The reaction Mo(PhEt)2 → Mo(PhEt)* + PhEt (Mo(PhEt)2 = bis(ethylbenzene)molybdenum) on (101)-oriented α-cristobalite SiO₂ with surface Si–H species at an areal density of 4.9 nm⁻² (1.63 nm² cell, gas at 10 Pa) was studied in transition-state theory on ωB97M-V//r2SCAN+rVV10 (remark: r2SCAN+rVV10 missed its lab check on sticking probabilities; a lower path may exist; from a constrained structure, not a true saddle; with estimated vibrations), where its log10 of the site-normalized net reaction rate in s⁻¹ at 150 °C, with competing channels neglected equals -21.4, its log10 of the site-normalized net reaction rate in s⁻¹ at 250 °C, with competing channels neglected equals -17.4, its log10 of the site-normalized net reaction rate in s⁻¹ at 350 °C, with competing channels neglected equals -14.6 and its log10 of the site-normalized net reaction rate in s⁻¹ at 450 °C, with competing channels neglected equals -12.6.

The reaction [C11H19O2]* + Ru(EtCp)2 → EtCp* + [C11H19O2]Ru(EtCp)* (Ru(EtCp)2 = bis(ethylcyclopentadienyl)ruthenium) at a full inhibitor layer of 2,2,6,6-tetramethyl-3,5-heptanedione (enol) (bound by Hthd → C11H19O2* + ½ H2; 1.7 per nm²) on bare TiN(100) (1.78 nm² cell) was studied in r2SCAN+rVV10 (remark: not checked against measurements; from a constrained structure, not a true saddle; its electronic state is in doubt), where its transition-state level, with the zero of energy at the separated reactants equals 5.60 eV and its E_a from the adsorbed state equals 6.32 eV.